DFT results

1. Co-Rh-Al compound CoRhAl [P3m1]: AM05 density of states within about 0.2 eV of the Fermi level 0.888 states/eV per atom, mean Fermi velocity 2.900 10⁵ m/s, spin polarisation near the Fermi level -34.33 %, largest spin moment on one atom 0.907 μB
2. TiPt2Se6 [P-3m1], neutral Pt vacancy, 36-atom cell, from the pure elements: PBE+D3(BJ) formation energy 3.11 eV
3. RuNi2Al3 [Cmmm], (100) surface, 4.0 Å film: r2SCAN meta-GGA surface energy 2.19 J/m2
4. SnGe4SeTe4 [R3m]: DFT (PBEsol) calculated band gap 0.39 eV
5. La-Pd-Cd-Pb compound La2Pd4CdPb [P-3m1]: PET-MAD-S 1.6 (machine-learned potential) (remark: without LO-TO splitting) highest zone-center phonon frequency 144 cm-1
6. NbP (niobium phosphide) [I41md], neutral vacancy on the Nb sublattice, calculated in a cell of 36 atoms: DFT (PBEsol) mean outward shift of the defect site's first shell of neighbours -0.040 Å, largest shift of a host atom 0.078 Å
7. In2SeS [R3m]: DFT-LDA mean electron effective mass 0.09 m_e
8. Sc-Cd compound ScCd3 [P63/mmc], neutral antisite Cd on the Sc sublattice, 24-atom supercell, Cd-rich conditions: DFT (PBE) (remark: doubtful: it includes the strain energy of another functional's geometry) formation energy 0.43 eV
9. HfTi6N7 (hafnium titanium nitride) [I4/mmm]: DFT-LDA density of states within about 0.4 eV of the Fermi level 0.419 states/eV per atom
10. hexagonal ZnS, neutral vacancy on the Zn sublattice, 36-atom supercell, Zn-rich conditions: DFT (PBEsol) formation energy 4.09 eV
11. ZrMoN2 (zirconium molybdenum nitride) [P-6m2]: DFT (PBEsol) volume 10.7 Å³/atom
12. SnPtS4 (tin platinum sulfide) [Imma], (110) surface plane, 10.2 Å thin film: DFT (PBEsol) surface energy 0.61 J/m2
13. W2SSe3 [C2/m], sheet, 2 ML: DFT-LDA ionization energy 5.04 eV
14. GeSiO4 (110) surface [C2221], 5.1 Å thin film: DFT-LDA calculated smallest direct gap 4.702 eV
15. Zn5S3Se2 [Cm], Ga atom occupying a Zn lattice site (site 3 of 5), doped with 10% gallium: DFT (PBE) calculated widest gap near the Fermi level 1.111 eV, calculated gap between filled and empty levels 0.000 eV
16. TiIrSi2 (titanium iridium silicide) [P21/m], (001) surface plane, 12.0 Å thin film: r2SCAN meta-GGA mean distance to the nearest neighbour 2.413 Å, distance between the film's outermost nuclei 11.32 Å, shortest distance between two atoms 2.364 Å
17. SnSiO4 (010) surface [Pc], 16.0 Å thin film: DFT (PBEsol) ionization energy 8.29 eV
18. In2CO (11-20) surface [P-6m2], 3.9 Å thin film: DFT (PBEsol) mean distance to the nearest neighbour 2.139 Å, distance between the film's outermost nuclei 2.706 Å, shortest distance between two atoms 2.126 Å
19. In3Ga3Se2STe3, sheet: DFT (PBEsol) (remark: doubtful) electron affinity 4.51 eV
20. Ge [P43212], (001) surface, 3.6 Å film, hydrogen-capped: HSE06 hybrid DFT (remark: doubtful: the cells may differ in a second way, such as a distortion that only some of them made, so their differences needn't come from the stated change) electron affinity 2.67 eV
21. InGaS2 (indium gallium sulfide) [R3m], sheet, 4 ML: PBE+D3(BJ) cleavage energy 0.32 J/m2
22. MnS (manganese sulfide) [I-4m2]: r2SCAN meta-GGA calculated widest gap near the Fermi level 2.151 eV, calculated gap between filled and empty levels 2.151 eV
23. Co-Cu-Al compound CoCuAl [I4mm], (110) surface plane, 6.0 Å thin film: DFT (PBEsol) density of states within about 0.2 eV of the Fermi level 1.038 states/eV per atom, spin polarisation near the Fermi level -50.59 %, largest spin moment on one atom 0.877 μB
24. cubic CdF2 (111) surface, 15.9 Å thin film: revPBE+D3(BJ) (remark: doubtful: it includes the strain energy of another functional's geometry) surface energy 0.52 J/m2
25. Mg2ZnO3 (magnesium zinc oxide) [Immm], (010) surface plane, 4.3 Å thin film: rigid-ion Morse (force field) surface energy 1.06 J/m2
26. Ca4HfZr3S12 (calcium hafnium zirconium sulfide) [Pm]: r2SCAN meta-GGA (remark: doubtful: it includes the strain energy of another functional's geometry) formation energy -2.04 eV/atom
27. w-BN [P63mc], (10-10) surface, 4.4 Å film: PET-MAD-S 1.6 (machine-learned potential) surface energy -0.32 J/m2
28. HfSn2SSe5 [Cm], sheet, 1-layer-thick film: r2SCAN+D3(BJ) electron affinity 5.53 eV
29. CrB-type NbB (001) surface, 9.5 Å thin film: MACE-MPA-0 (machine-learned potential) surface energy 2.88 J/m2
30. SiSn [P3m1], Bi atom occupying a Sn lattice site (site 1 of 3), 1 of 12 replaced: AM05 substitution energy 0.99 eV
31. SnO2 (tin oxide) [P3221]: HSE06 hybrid DFT calculated smallest direct gap 3.352 eV; vs expt.: SnO2 (P42/mnm): band gap = 3.7 eV (n-type)
32. Mg-Li-Au compound Mg3LiAu2 [P-3m1]: WC (remark: doubtful: it includes the strain energy of another functional's geometry) energy of mixing from MgAu and MgLi in the Pm-3m structure -110.3 meV/atom